Relaxed structures from a DFT study of Ga on In's site next to Hf on In's site in In2O3 (Ia-3); on the In site with 6 O at 2.18 Å and the In site with 6 O at 2.13 to 2.23 Å

They can include metastable forms, forms that only their symmetry keeps from distorting, and reference structures, such as a clean host or a free molecule. Many lattices were held, and may come from another functional. Learned potentials proposed many of the starting structures, and made any amorphous part.

A supercell with the defect (1 Ga, 1 Hf, 62 In and 96 O atoms, charge +1), relaxed in r2SCAN:
160
Lattice="0 -10.157 -10.157 0 -10.157 10.157 -10.157 0 10.157" pbc="T T T"
In -2.159 -10.185 -7.656
O -0.961 -11.584 -6.45
O -1.418 -8.817 -6.09
In -2.538 -12.355 -5.089
In -5.078 -10.156 -5.077
O -1.428 -13.897 -4.11
O -3.653 -8.813 -4.114
O -4.111 -11.58 -3.739
O -1.34 -11.127 -3.67
O -0.968 -6.495 -3.742
In -0.001 -12.7 -2.882
In -2.198 -15.249 -2.54
In -2.88 -10.159 -2.543
In -2.199 -5.077 -2.543
In -0.014 -17.805 -2.163
In -5.087 -12.696 -2.199
O -3.737 -14.278 -1.428
O -6.452 -11.119 -1.426
O -1.338 -9.192 -1.425
O -0.965 -3.666 -1.351
O -0.967 -13.834 -1.345
O -4.108 -8.74 -1.344
O -1.422 -16.629 -0.966
O -3.668 -11.506 -0.971
O -1.425 -6.42 -0.971
In -5.082 -15.231 0.003
In -2.541 -13.042 -0.004
In -7.653 -12.318 -0.021
Ga -10.144 -10.17 0.012
In -5.082 -10.159 -0.003
In -2.539 -7.96 -0.002
In -5.08 -5.077 0.003
In 0 -5.078 0.001
In -2.511 -2.864 -0.011
O -1.341 -1.293 0.857
O -3.647 -16.593 0.968
O -1.424 -11.502 0.974
O -6.497 -8.81 0.962
O -3.652 -6.411 0.971
O -0.868 -18.988 1.263
O -4.112 -13.812 1.34
O -6.077 -11.577 1.34
O -8.87 -11.026 1.335
O -0.966 -8.732 1.347
O -4.095 -3.629 1.325
O -1.344 -14.269 1.418
O -3.737 -9.19 1.422
O -6.424 -6.049 1.424
O -1.337 -4.084 1.421
In -0.001 -12.697 2.198
In -5.076 -7.613 2.194
In -2.88 -15.239 2.536
In -2.198 -10.152 2.537
In -7.296 -10.147 2.514
In -2.873 -5.07 2.535
In -5.095 -12.699 2.871
In -10.147 -7.64 2.857
In -5.074 -2.538 2.884
O -1.336 -16.212 3.644
O -3.724 -0.968 3.641
O -4.107 -16.659 3.736
O -6.422 -14.268 3.655
O -9.191 -13.801 3.723
O -3.741 -11.122 3.669
O -8.806 -9.193 3.661
O -6.039 -8.734 3.738
O -4.1 -6.516 3.745
O -1.339 -6.043 3.655
O -6.42 -4.105 3.655
O -0.97 -11.574 3.752
O -3.662 -13.893 4.103
O -6.512 -11.497 4.101
O -1.427 -8.815 4.118
O -8.733 -6.423 4.104
O -3.654 -3.744 4.106
In -2.533 -17.437 5.069
In -5.08 -15.24 5.075
In -7.626 -13.041 5.072
In -2.54 -12.365 5.055
In -10.155 -10.158 5.071
In -5.092 -10.166 5.066
In -7.616 -7.956 5.075
In -2.529 -7.275 5.081
In -5.081 -5.083 5.073
In 0 -5.076 5.077
In -7.622 -2.877 5.086
O -6.5 -16.577 6.05
O -8.731 -11.498 6.049
O -1.417 -13.859 6.053
O -3.571 -8.887 6.136
O -6.504 -6.422 6.053
O -6.051 -13.81 6.412
O -9.177 -8.735 6.42
O -0.969 -6.513 6.435
O -6.046 -3.66 6.418
O -6.438 -19.346 6.514
O -3.735 -16.201 6.502
O -8.816 -14.272 6.503
O -4.074 -11.555 6.462
O -1.388 -11.065 6.54
O -6.388 -9.189 6.506
O -3.739 -6.083 6.5
O -8.819 -4.102 6.51
In -5.078 -17.777 7.278
In -5.088 -7.604 7.288
In -7.283 -15.249 7.619
In -7.955 -10.158 7.617
Hf -2.875 -10.164 7.636
In -7.279 -5.072 7.622
In -5.098 -12.717 7.952
In -10.155 -7.617 7.957
O -8.816 -16.235 8.737
O -3.734 -14.231 8.735
O -6.395 -11.125 8.733
O -8.814 -6.047 8.737
O -6.055 -16.666 8.822
O -9.18 -11.584 8.814
O -1.351 -9.342 8.76
O -4.058 -8.758 8.785
O -6.044 -6.505 8.825
O -9.299 -1.333 8.867
O -3.595 -11.438 9.116
O -6.509 -13.897 9.186
O -8.724 -8.817 9.188
O -6.512 -3.723 9.187
O -8.856 -19.025 9.293
In -7.641 -17.453 10.167
In -10.155 -15.241 10.157
In -7.62 -12.357 10.162
In -10.154 -10.156 10.158
In -5.088 -10.149 10.169
In -2.5 -7.989 10.198
In -7.622 -7.27 10.162
O -8.736 -13.894 11.126
O -6.491 -8.809 11.127
O -8.731 -3.711 11.117
O -9.197 -16.653 11.503
O -6.039 -11.577 11.494
O -9.19 -6.489 11.502
O -8.812 -11.123 11.585
O -3.712 -9.202 11.566
O -6.421 -6.044 11.581
In -10.135 -2.508 12.315
In -5.076 -7.613 12.358
In -7.959 -15.234 12.7
In -7.275 -10.156 12.704
In -7.962 -5.07 12.695
In -10.155 -7.612 13.04
O -8.813 -9.185 13.825
O -9.19 -13.806 13.897
O -6.044 -8.735 13.893
O -6.505 -11.498 14.271
O -8.733 -6.42 14.271
In -10.155 -15.235 15.232
In -10.15 -10.152 15.235
In -7.616 -7.959 15.245
O -8.759 -11.5 16.233
O -9.201 -8.734 16.605
In -10.156 -12.684 17.456
In -8.002 -10.136 17.812
